compound	case	method	remark	film thickness from the topmost atom of the uncoated substrate to the topmost atom of the monolayer, ignoring hydrogen [Å]
bare Mo(110) substrate	ordered monolayer of the phosphonic acid C11H25O3P (R-PO(OH)2 → RPO3H* + ½ H2, R = undecyl), 4.77 × 10¹⁴ molecules/cm², 1 per cell	rev-vdW-DF2	this kind of calculation missed its lab check	15.2
bare anatase TiO2(101)	ordered monolayer of the amine C18H39N (R-NH2 → RNH2*, R = octadecyl), 3.45 molecules per nm², 2 per cell	rev-vdW-DF2	this kind of calculation missed its lab check	15.4
bare W(110)	ordered monolayer of the phosphonic acid C11H25O3P (R-PO(OH)2 → RPO3H* + ½ H2, R = undecyl), 3.54 molecules per nm², 1 per cell	rev-vdW-DF2	this kind of calculation missed its lab check	12.6
bare Au(111) substrate	ordered monolayer of the thiol C6HF5S (R-SH → RS* + ½ H2, R = pentafluorophenyl), 3.92 × 10¹⁴ molecules/cm², 2 per cell	rev-vdW-DF2	this kind of calculation missed its lab check; without the metal adatoms that real thiolates bind; without the herringbone reconstruction	7.0